Simulation summary

Formula  System  Theory  Remark  Result
α-quartz SiO2  H_i-S_O associate, charge -1, C1 symmetry, local vibrational mode: the only one, mainly a stretch of Si-H  RPBE at r2SCAN's lattice  -  harmonic wavenumber 2187 cm-1
Si(001)-2×1 with all other surface sites capped by H  band of the symmetric Si-H stretch of SiH2 bonded to Cl and Si (one mode per cell) at the reacting site after the step SiH2Cl2(g) → SiH2Cl* + Cl* (at the two atoms of one dimer (bare Si and bare Si)), cell area 2.4 nm²  r2SCAN+rVV10  the product may have lower forms  harmonic wavenumber 2203 cm-1; anharmonic wavenumber (Morse estimate) 2124 cm-1; harmonic wavenumber with D in place of H 1576 cm-1